## silicon dangling bond back-bonded to three silicon atoms near the interface of Al2O3 with Si(001), 0.9 Å into the Si from interface 1, the upper (001) face of Si against Al2O3, total charge 0, reaction: Si-H + HF → Si-F + H2
RPBE results
remark: one path at one site in one model; the bonds that change differ from those named; not checked against measurements
forward barrier: 1.63 eV
reverse barrier: 1.59 eV
reaction energy (final less initial state): 0.04 eV

## an O vacancy near the interface of amorphous HfO2 on amorphous InGaZnO4, 6.7 Å into the amorphous InGaZnO4 from interface 2, total charge 0, reaction: the O vacancy + H2 → 2 H on its cations
r2SCAN+rVV10 results
remark: one path at one site in one model; may include a change elsewhere in the stack; the reactants have a lower arrangement; not checked against measurements
forward barrier: 0.76 eV

## Si dangling bond back-bonded to three Si atoms near the interface of a Si(001)/SiO2/HfO2 stack, 0.6 Å into the Si from interface 4, the lower (001) face of Si against SiO2, total charge 0, reaction: Si• + NH3 → Si-NH2 + H
r2SCAN meta-GGA results
remark: one path at one site in one model; the released atom ends up bonded, not free; the bonds that change differ from those named; not checked against measurements
forward barrier: 1.34 eV

## V_N near the Si3N4/GaN interface on the polar faces of GaN, 3.4 Å into the amorphous Si3N4 from interface 1, the Ga face, (0001), of GaN against Si3N4, total charge +2, reaction: H in the N vacancy → the vacancy + H on a nearby anion
HISS results
remark: one path at one site in one model; the reactants have a lower arrangement; not checked against measurements
forward barrier: 1.80 eV
reaction energy (final less initial state): -0.31 eV

## an O dangling bond (backed by one Si) near the interface of SiO2 on the polar faces of 4H-SiC, 3.3 Å into the amorphous SiO2 from interface 1, the Si face, (0001), of 4H-SiC against SiO2, total charge 0, reaction: O-H → bare O + H in a nearby bond
HISS results
remark: one path at one site in one model; the bonds that change differ from those named; not checked against measurements
forward barrier: 3.06 eV
reverse barrier: 1.14 eV
reaction energy (final less initial state): 1.92 eV

## Si dangling orbital (•Si≡Ge2Si) in the near-interface region of HfO2/SiO2 on (001)-oriented Si0.75Ge0.25 strained to the Si lattice, 0.6 Å into the Si0.75Ge0.25 from interface 4, the lower (001) face of Si0.75Ge0.25 against SiO2, total charge 0, reaction: Si• + HCl → Si-Cl + H
HISS results
remark: one path at one site in one model; a route with other bond changes is lower; the released atom ends up bonded, not free; not checked against measurements
forward barrier: 0.71 eV
reverse barrier: 1.01 eV

## Si DB (Si_3 back-bonded) near SiO2/Si0.75Ge0.25(001), with Si0.75Ge0.25 strained to Si, 0.8 Å into the Si0.75Ge0.25 from interface 2, total charge -1, reaction: Si-H → H in one of that atom's back bonds
HSE06 hybrid DFT results
remark: one path at one site in one model; a carrier stays in the bands, so the reacting atoms have another charge; this method missed its lab check
forward barrier: 1.76 eV
reverse barrier: 0.30 eV
reaction energy (final less initial state): 1.46 eV

## near-interface oxygen vacancy in a-SiO2/a-InGaZnO4, 5.9 Å into the amorphous SiO2 from interface 2, total charge 0, reaction: Si-Si + H2 → Si-H + H-Si
HISS results
remark: one path at one site in one model; may include a change elsewhere in the stack; not checked against measurements
forward barrier: 2.67 eV
reverse barrier: 2.27 eV
reaction energy (final less initial state): 0.40 eV

## a Si dangling bond (backed by one Ge, one O and one Si) near the interface of HfO2/SiO2 on Si0.5Ge0.5(001) strained to Si, 0.7 Å into the Si0.5Ge0.5 from interface 1, the upper (001) face of Si0.5Ge0.5 against SiO2, total charge 0, reaction: Si• + HF → Si-F + H
HSE06 hybrid DFT results
remark: one path at one site in one model; the released atom ends up bonded, not free; an end point may not be fully relaxed; not checked against measurements
forward barrier: 1.03 eV
reverse barrier: 1.66 eV
reaction energy (final less initial state): -0.63 eV

## Si2N2O on Si(001), Si dangling bond (backed by three Si, a centre of the Pb family) near the interface, 0.8 Å into the Si from interface 1, total charge -1, reaction: Si-H + H in a bond of the channel → bare Si + H2
r2SCAN meta-GGA results
remark: one path at one site in one model; the bonds that change differ from those named; the same calculation in HSE06 missed its lab check
forward barrier: 1.03 eV
reverse barrier: 0.23 eV
reaction energy (final less initial state): 0.80 eV

## an O vacancy near the interface of amorphous Al2O3 on amorphous InGaZn4O7, 1.4 Å into the amorphous InGaZn4O7 from interface 2, total charge +2, reaction: H in the O vacancy + H on a nearby anion → the vacancy + H2
HSE06 hybrid DFT results
remark: one path at one site in one model; not checked against measurements
forward barrier: 0.99 eV
reverse barrier: 0.38 eV
reaction energy (final less initial state): 0.62 eV

## regular Si-Si bond near the SiO2/Si(001) interface (model 3), 1.6 Å into the Si from interface 1, total charge 0, reaction: Si-Si + H2O → Si-OH + H-Si
HISS results
remark: one path at one site in one model; may include a change elsewhere in the stack; not checked against measurements
forward barrier: 3.12 eV
reverse barrier: 3.49 eV
reaction energy (final less initial state): -0.37 eV

## SiO2 on Si0.5Ge0.5(001) with the in-plane lattice parameter of the Si0.5Ge0.5 fixed to that of Si, Si dangling bond (backed by two Si and one Ge, a centre of the Pb family) near the interface, 0.9 Å into the Si0.5Ge0.5 from interface 1, total charge 0, reaction: Si• + H2 → Si-H + H
HISS results
remark: one path at one site in one model; the released atom ends up bonded, not free; the reactants have a lower arrangement; the same calculation in HSE06 missed its lab check
forward barrier: 1.07 eV

## near-interface oxygen vacancy in a-HfO2/a-In3GaZn2O8, 5.1 Å into the amorphous HfO2 from interface 1, total charge +1, reaction: H in the O vacancy → the vacancy + H on a nearby anion
r2SCAN meta-GGA results
remark: one path at one site in one model; may include a change elsewhere in the stack; a lower spin state wasn't relaxed; not checked against measurements
forward barrier: 2.63 eV

## V_O near the interfaces of a Hf0.5Zr0.5O2/SiO2 bilayer on Si(001), 0.1 Å into the amorphous Hf0.5Zr0.5O2 from interface 2, the first interface of SiO2 with Hf0.5Zr0.5O2, total charge +1, reaction: H in the O vacancy → the vacancy + H on a nearby anion
HISS results
remark: one path at one site in one model; not checked against measurements
forward barrier: 2.02 eV

## an N dangling bond (backed by two Si) near the interface of Si3N4 on the polar faces of Al0.25Ga0.75N, 5.5 Å into the amorphous Si3N4 from interface 1, the metal face, (0001), of Al0.25Ga0.75N against Si3N4, total charge 0, reaction: N• + H2 → N-H + H
r2SCAN+rVV10 results
remark: one path at one site in one model; the released atom ends up bonded, not free; the start is hardly a minimum; not checked against measurements
forward barrier: 0.03 eV
reaction energy (final less initial state): -1.05 eV

## regular network Hf-O bond near the interface of a-In2O3 with an a-HfO2 overlayer, 1.5 Å into the amorphous HfO2 from interface 2, total charge 0, reaction: among the atoms of Hf-O + H2, a step that breaks In-O, In-O, In-O, In-O, In-O, O-Hf and H-H and forms In-O, In-O, In-O, In-O, In-O, In-O, In-O, O-H and O-H
RPBE results
remark: one path at one site in one model; a more direct path may be much lower; an end point may not be fully relaxed; may include a change elsewhere in the stack; more than one step, with one saddle converged; not checked against measurements
forward barrier: 0.76 eV

## near-interface oxygen vacancy in a-HfO2/a-InGaZn4O7, 2.9 Å into the amorphous InGaZn4O7 from interface 2, total charge +1, reaction: H in the O vacancy → the vacancy + H on a nearby anion
HISS results
remark: one path at one site in one model; an end point may not be fully relaxed; may include a change elsewhere in the stack; more than one step, with one saddle converged; not checked against measurements
forward barrier: 1.30 eV
reverse barrier: 0.78 eV

## O vacancy close to the o-Hf0.5Zr0.5O2(100)/a-SiO2 heterointerface, 1.8 Å into the orthorhombic Hf0.5Zr0.5O2 from interface 1, total charge 0, reaction: the O vacancy + H2 → 2 H on its cations
r2SCAN+rVV10 results
remark: one path at one site in one model; not checked against measurements
forward barrier: 0.39 eV
reverse barrier: 1.53 eV
reaction energy (final less initial state): -1.14 eV

## regular O atom near the interface of Al2O3 on cation-terminated In0.5Ga0.5As(001), 0.6 Å into the amorphous Al2O3 from interface 2, the lower cation-terminated (001) face of In0.5Ga0.5As against Al2O3, total charge +1, reaction: H in a bond of the channel → H on the interface's O
HISS results
remark: one path at one site in one model; the bonds that change differ from those named; not checked against measurements
forward barrier: 0.86 eV
reverse barrier: 1.43 eV
reaction energy (final less initial state): -0.58 eV

## Si dangling bond back-bonded to two N and one O near the Si4O5N2/Si(001) interface, 1.9 Å into the amorphous Si4O5N2 from interface 1, total charge 0, reaction: Si• + HCl → Si-Cl + H
r2SCAN meta-GGA results
remark: one path at one site in one model; an end point may not be fully relaxed; not checked against measurements
forward barrier: 0.85 eV
reverse barrier: 0.50 eV
reaction energy (final less initial state): 0.35 eV

## an O vacancy near the interface of amorphous HfO2 on amorphous SiO2, 1.5 Å into the amorphous SiO2 from interface 1, total charge +1, reaction: H in the O vacancy → the vacancy + H on a nearby anion
HSE06 hybrid DFT results
remark: one path at one site in one model; may include a change elsewhere in the stack; not checked against measurements
forward barrier: 2.50 eV
reverse barrier: 0.47 eV
reaction energy (final less initial state): 2.03 eV

## an O vacancy near the interface of amorphous Al2O3 on bixbyite In2O3(001), 0.1 Å into the bixbyite In2O3 from interface 2, total charge +1, reaction: H in the O vacancy → the vacancy + H on a nearby anion
HSE06 hybrid DFT results
remark: one path at one site in one model; may include a change elsewhere in the stack; not checked against measurements
forward barrier: 1.47 eV
reverse barrier: 1.98 eV
reaction energy (final less initial state): -0.51 eV